Simulation summary

Compound	Case	Theory	Remark	Result
adsorbed NH2 on Ru(0001) bearing 1.3 preadsorbed 1,5-cyclooctadiene (cod) molecules per nm²	1.59 nm² cell, cod: 1,5-cyclooctadiene	RPBE//rev-vdW-DF2	the same calculation in rev-vdW-DF2 missed its lab check on clean surfaces; the clean surface's cell may differ in width	ΔE_ads relative to the clean surface (positive = weaker adsorption) 0.15 eV
a free-standing (001) film of 6 cation layers cut from tetragonal (P42/nmc) HfO2	indexed on a 3.6 × 3.6 × 5.2 Å cell, with 2 × (O replaced by 2 F) on each face per 25 Å² cell	r²SCAN on r²SCAN+rVV10 geometries	not checked against measurements; the bare film is only metastable; it may have no barrier to the lower form; only metastable	reaction energy relative to the bare film per O replaced by 2 F, consuming HF and releasing H2O (negative if favorable) -1.964 eV
F-43m BP containing 6.7×10²⁰ cm⁻³ of O_P defects (1.56% of P sites)	ordered neutral dopants, r2SCAN lattice parameters of the pristine host, site symmetry 3m, spin-orbit coupling neglected	TASK on r²SCAN geometries	not checked against measurements	VBM shift upon doping, with host-core alignment -0.069 eV; remaining spectral weight at the top of the valence band 86 %; O character at the top of the valence band 1.0 %; VBM spin splitting (minority − majority) 0.037 eV; ΔE_C on doping (host-core aligned) -0.004 eV; band-unfolding weight of the CBM state 70 %
bare Au(111)	ordered monolayer of the phosphonic acid C6H6F9O3P (R-PO(OH)2 → RPO3H* + ½ H2, R = 1H,1H,2H,2H-perfluorohexyl), 3.43 molecules per nm², 1 per cell	r²SCAN+rVV10 on rev-vdW-DF2 geometries	this kind of calculation missed its lab check; such changes were mostly too negative; without the herringbone reconstruction	ΔΦ 0.92 eV
dual cation-doped m-Hf0.5Zr0.5O2 (P21/c) with Gd on 6.25% and Si on 3.12% of cation sites and charge-compensating vacancies on 1.56% of O sites	relaxed lattice parameters and positions (zero stress), one Zr15Hf14Gd2SiO63 SQS, no configurational averaging	HSE06 hybrid DFT	not checked against measurements	min(a_pc, b_pc, c_pc) 5.175 Å; pseudocubic lattice parameter b_pc, with a_pc ≤ b_pc ≤ c_pc 5.194 Å; longest pseudocubic lattice parameter 5.348 Å
Ge dangling bond (backed by three O) with added OH near the interface of nitrided GeO2 on Ge(001)	5.1 Å from interface 1 on the amorphous GeO2 side	HISS	one site in one model; the site was built around H, so may be tight; a lower structure may be missing; not checked against measurements	passivation reaction energy (negative = exothermic) with O2 and H2 molecules as reservoirs, E_F at mid-gap of Ge -4.34 eV; passivation energy with H2O, releasing 1/2 H2 (negative if exothermic, Fermi level at Ge midgap) -1.58 eV
amorphous SiO2 with a surface OH density of 4.1 nm⁻²	band of the C-C stretch of CH bonded to two C and Hf (2 modes per cell) at the reacting site after the step O-H* + (O)2Hf(C5H5)(NMe2)* → (O)3Hf(C5H5)* + HNMe2 (earlier: HfCp(NMe2)3 binds at O-H and loses NMe2 as HNMe2, then the grafted group loses NMe2 as HNMe2 to another O-H), computational cell 1.5 nm² in area	DFT (PBEsol)	not checked against measurements; one small patch, and a learned potential made the glass; the product may have lower forms	I_IR per cell (E ⊥ surface) 0.0 km/mol
cleavage of hydrogen from surface-bound AlHI2, with AlI2 and H both staying adsorbed, on Ni2Al3(10-11) terminated by aluminum	-	harmonic transition-state theory on rev-vdW-DF2	this method missed its lab check on barriers	decadic logarithm of the forward rate coefficient in s⁻¹ at 200 °C 7.1; decadic logarithm of the forward rate coefficient in s⁻¹ at 300 °C 8.1; decadic logarithm of the forward rate coefficient in s⁻¹ at 400 °C 8.8; log10 of the site-normalized backward rate constant in s⁻¹ at unit coverages, 300 °C 9.7; log10 γ at 300 °C, γ = reaction probability per gas-surface collision 0.0